Computed values

KNaSn2Bi2 (space group P4mm) | r²SCAN+SOC | formation enthalpy -0.15 eV per atom
indium aluminum arsenide In₅AlAs₆ (space group Pmm2) | PET-OMAD-S (machine-learned potential) | formation enthalpy -0.23 eV per atom
stannite-type copper cobalt tin sulphide | DFT-LDA (remark: not the ground state; doubtful: it includes the strain energy of another functional's geometry) | formation enthalpy -0.34 eV per atom
HgGePAs (space group I2₁2₁2₁) | r2SCAN meta-GGA | formation enthalpy 0.00 eV per atom
GaInPAs (space group P222₁) | r2SCAN meta-GGA | formation enthalpy -0.41 eV per atom
tin molybdenum sulfide SnMoS₄ (space group Pm) | optB88-vdW | formation enthalpy -0.47 eV per atom
lithium selenogallate (space group P-4m2) | r2SCAN meta-GGA | formation enthalpy -1.04 eV per atom
zinc cadmium selenide ZnCdSe₂ (space group P-4m2) | PET-OMat-S (machine-learned potential) | formation enthalpy -0.65 eV per atom
MgZn2O3 (space group P3m1) | r2SCAN meta-GGA | formation enthalpy -2.07 eV per atom
Hf₃CN₂ (space group P-62m) | HSE06 hybrid DFT (remark: doubtful: it includes the strain energy of another functional's geometry) | formation enthalpy -0.98 eV per atom
HgHf₂I₂Br₂ (space group C2/m) | r2SCAN meta-GGA | formation enthalpy -1.01 eV per atom
strontium zinc silicide SrZn₄Si₃ (space group P4/mmm) | DFT (PBEsol) | formation enthalpy -0.19 eV per atom
Pd₄TeSe₇ (space group P3m1) | HSE06 hybrid DFT | formation enthalpy -0.31 eV per atom
beryllium selenide (space group P4₂/mnm) | PET-OMAD-S (machine-learned potential) | formation enthalpy -0.75 eV per atom
Co-Ag-Sn compound CoAg₄Sn (space group C2/m) | PET-OMat-S (machine-learned potential) | formation enthalpy 0.17 eV per atom
RbCsSi₂H₄ (space group P1) | r2SCAN meta-GGA | formation enthalpy -0.18 eV per atom